Calculated properties

PbSi3C3Sn (Pm), -2% biaxial strain in the (001) plane by PBEsol (remark: without LO-TO splitting) -> highest-frequency Γ mode without LO–TO splitting 856 cm^-1
HfMoSn2S8 (C2/m) by PBEsol (remark: without LO-TO splitting) -> highest-frequency Γ mode without LO–TO splitting 337 cm^-1
Ni2AuZn3 (P4/mmm), same cell size and shape as Ni2AuCu3 by r2SCAN -> lowest ω_opt(Γ) (< 0 if imaginary) 91.99 cm^-1
Ag2ZnSiSe4 (Pc) by r2SCAN -> Debye temperature ΘD from the average sound velocity 209.0 K
Cu3AsSe3S (R3m), at 2 GPa by r2SCAN -> DOS near EF (about ±0.2 eV) 0.322 states/eV per atom
W3VCN (Imm2), -3% biaxial strain in the (010) plane by PET-MAD-S 1.6 (machine-learned potential) -> average volume per atom 11 Å3/atom
HfTaMn2 (P4/mmm) by optB86b-vdW -> DOS near EF (about ±0.4 eV) 0.891 states/eV per atom, spin polarization ratio near the Fermi energy -16.66 %, max. atomic spin moment ms 0.254 μ_B
CdAsP (P3m1) by r2SCAN -> Hill-averaged shear modulus GH 19.87 GPa, VRH-averaged elastic modulus E 53.17 GPa, ν_VRH 0.338, polycrystalline longitudinal elastic wave velocity vl 3.703 km/s, aggregate shear-wave velocity VS 1.831 km/s, Debye temperature ΘD from the average sound velocity 224.0 K